Computed values

When the Ag₄Mg₅Zn (110) surface [P4/mmm] (9.4 Å thick film) is calculated with GGA-PBEsol (remark: doubtful), the work function φ is 4.04 eV.
When a neutral Mg-on-Cu antisite in Cu₂MgZn₁₀ [P-1] (26-atom supercell) is calculated with r2SCAN meta-GGA, the average outward relaxation of the first-neighbor shell around the defect is 0.097 angstrom and the max. displacement of host atoms is 0.183 angstrom.
We ran MACE-MPA-0 (machine-learned potential) on CoRuSc₆ [I4/mmm] and found that its incompressibility is 57 GPa.
When Co₂La₃Sn₇ [P2/m] is calculated with HSE06 hybrid DFT, the density of states within about 0.4 eV of the Fermi energy is 0.476 states/eV per atom.